orthorhombic ordered Sc0.25Al0.75N (Amm2), pressurized to 8 GPa; HSE06+BSE; E_b^exc of the direct-exciton ground state: 0.319 eV; n(589 nm) with excitonic effects: 2.359
Si2SO3 (C2); HSE06+BSE; E_b^exc of the direct-exciton ground state: 1.212 eV; energy of the first bright exciton: 5.178 eV; n(589 nm) with excitonic effects: 1.794
tetragonal NbAsO5 (P4/n); HSE06+BSE; E_b^exc of the direct-exciton ground state: 1.219 eV; n(589 nm) with excitonic effects: 2.069
BaGeAs2O8 (C2/m), +1% biaxial strain in the (001) plane, other dimensions held; HSE06+BSE; E_b^exc of the direct-exciton ground state: 0.775 eV; energy of the first bright exciton: 4.390 eV; n(589 nm) with excitonic effects: 1.848
trigonal RbCdYCl6 (P312); HSE06+BSE; E_b^exc of the direct-exciton ground state: 1.339 eV; energy of the first bright exciton: 4.251 eV; n(589 nm) with excitonic effects: 1.792
InNbO4 (F-43m); HSE06+BSE; E_b^exc of the direct-exciton ground state: 1.733 eV; energy of the first bright exciton: 4.398 eV; n(589 nm) with excitonic effects: 1.706
rhombohedral LiFeZrSnO6 (R3); G0W0+BSE (remark: not the ground state); E_b^exc of the direct-exciton ground state: 0.968 eV; energy of the first bright exciton: 3.441 eV; n(589 nm) with excitonic effects: 2.140
ceria (CeO2), +0.75% strain applied along the [001] axis; HSE06+BSE (remark: doubtful); E_b^exc of the direct-exciton ground state: 0.428 eV; energy of the first bright exciton: 3.212 eV; n(589 nm) with excitonic effects: 2.740; vs experimental value: unstrained CeO2 (fluorite, Fm-3m): refractive index 2.2 (infrared)